Simulation summary

According to r²SCAN, hexagonal InCoO3 (P63/mmc) has a magnetic moment of 0.72 μB/atom.
At the PW91 level, PdCo2 (P-3m1) shows a magnetic moment of 1.23 μB/atom.
According to LAK, tetragonal Sr2RuZrO6 (P4/mmm) (P = 8 GPa) has a magnetic moment of 0.22 μB/atom.
According to LDA, trigonal MnBN2 (P-3m1) (P = 8 GPa) has a magnetic moment of 0.08 μB/atom.
According to PBE, trigonal TiCo6Ge3Si3 (P3m1) (biaxial ε_∥ = -3%, (0001) plane) has a magnetic moment of 0.05 μB/atom.
According to LDA, antiperovskite ZnCo3C has a magnetic moment of 0.15 μB/atom.
According to PBEsol, rhombohedral CrZnTe2 (R-3m) (remark: not the ground state) has a magnetic moment of 0.85 μB/atom.
At the vdW-DF-cx level, tetragonal Mn2NiGaN (P4/mmm) (shear strain of +5.4% between the [001] and [100] directions) shows a magnetic moment of 0.63 μB/atom.
According to MS2, FeB (Pnma) (-4.5% uniaxial strain along [100], other dimensions held) has a magnetic moment of 0.54 μB/atom. Experimentally, unstrained FeB (Pnma) has a saturation moment per atom of 0.56 μB (extrapolated to 0 K).
At the PBE level, orthorhombic Pt4Co2Ge3 (Amm2) shows a magnetic moment of 0.18 μB/atom.
At the HSE06 level, tetragonal Sn2FeTaO6 (P4/mmm) (remark: not the ground state) shows a magnetic moment of 0.50 μB/atom.
At the PBE+D3(BJ) level, a sheet of CaCuCl4 shows a magnetic moment of 0.17 μB/atom.
At the PBEsol level, monoclinic TiV3O8 (P2/m) (P = 10 GPa) shows a magnetic moment of 0.25 μB/atom.
According to PBEsol, SrCaVO4 (I4mm) (-2.4% uniaxial strain along [001], other dimensions held) has a magnetic moment of 0.10 μB/atom.
According to r²SCAN, L21 Co2FeGe has a magnetic moment of 1.50 μB/atom. In the lab, Co2FeGe (Fm-3m) shows a saturation moment per atom of 1.39 μB (at 4.2 or 5 K).
At the r²SCAN level, MnNi3Al2 (P4/mmm) (-2.25% uniaxial strain along [100], other dimensions held) shows a magnetic moment of 0.76 μB/atom.
At the LDA (VWN) level, a 2D form of Fe2PCl (uniaxially strained by +0.5% along a shortest lattice vector) (remark: doubtful: the cells may differ in a second way, such as a distortion that only some of them made, so their differences needn't come from the stated change) shows a magnetic moment of 1.04 μB/atom.
At the r²SCAN level, rhombohedral RhCo (R-3m) shows a magnetic moment of 1.37 μB/atom.
At the HSE03 level, orthorhombic TiVO4 (Pmc21) (biaxial ε_∥ = +2%, (001) plane) shows a magnetic moment of 0.17 μB/atom.
According to RPBE, a 2D form of CoVS2Br2 (isotropic in-plane strain of +1.5%) has a magnetic moment of 0.35 μB/atom.
According to PW91, tetragonal Sc2MnS4Cl2 (I4/mmm) (shear strain of +2.25% between the [110] and [001] directions) has a magnetic moment of 0.33 μB/atom.
According to LDA, CoNiO3 (R-3) (-4.5% biaxial strain in the (0001) plane) has a magnetic moment of 0.20 μB/atom.
According to PBE, trigonal V2SSe3 (P3m1) has a magnetic moment of 0.27 μB/atom.
At the PBE level, tetragonal MgVPCl (P4/mmm) (biaxial ε_∥ = -2.25%, (001) plane) shows a magnetic moment of 0.00 μB/atom.
At the RPBE level, Co3NiCu3Zn (P-6m2) (at 6 GPa) shows a magnetic moment of 0.61 μB/atom.
According to PBE, rhombohedral MnCoC2O6 (R-3) (biaxial ε_∥ = -0.75%, (0001) plane) has a magnetic moment of 0.20 μB/atom.
At the PBE level, Fe2CoPdNi4 (C2/m) (+1.5% uniaxial strain along [010], other dimensions held) shows a magnetic moment of 1.29 μB/atom.
At the LAK level, hexagonal CoPd (P-6m2) shows a magnetic moment of 1.09 μB/atom. Experiment gives CoPd (phase not stated) a saturation moment per atom of 1.16 μB.
According to PBE, a 2D form of CuF2 (copper(II) fluoride) (isotropic in-plane strain of -1.2%) has a magnetic moment of 0.33 μB/atom.
At the PBE level, orthorhombic Mn2Co3Ni3 (Pmm2) shows a magnetic moment of 0.88 μB/atom.
According to r²SCAN, cubic CaCr7O12 (Im-3) has a magnetic moment of 1.00 μB/atom.
According to r²SCAN, trigonal BaNi2Si2O8 (P-3m1) has a magnetic moment of 0.00 μB/atom.